DFT results

cubic SmZn (Pm3̄m, No. 221)
functional: r2SCAN
formation enthalpy: -0.36 eV/atom

orthorhombic IrSnAs (Pmn2₁, No. 31)
functional: r2SCAN+rVV10
formation enthalpy: -0.36 eV/atom

triclinic K₂Li₃LuO₄ (P1̄, No. 2)
functional: r2SCAN
formation enthalpy: -2.21 eV/atom

Rh3HgInS2 (R-3m)
functional: r2SCAN
formation enthalpy: -0.43 eV/atom

CaRe2O8 (P-3m1), no spin
functional: r2SCAN
formation enthalpy: -2.16 eV/atom

tetragonal La₄Pt₂Au (I4̄2d, No. 122)
functional: PBEsol
formation enthalpy: -0.84 eV/atom

YCu2Si2 (I4/mmm)
functional: r2SCAN
formation enthalpy: -0.64 eV/atom

LiRaF3 (P63/mmc)
functional: r2SCAN
formation enthalpy: -3.73 eV/atom

LiCoGa2 (Fm-3m)
functional: r2SCAN
formation enthalpy: -0.23 eV/atom

tetragonal KPtZn (P4/nmm, No. 129)
functional: r2SCAN
formation enthalpy: -0.28 eV/atom

hexagonal RbOs₂O₈Br (P6₃/mmc, No. 194)
functional: r2SCAN+rVV10
formation enthalpy: -1.12 eV/atom

tetragonal Mg₃Ga₅ (P4/mmm, No. 123)
functional: r2SCAN
formation enthalpy: -0.07 eV/atom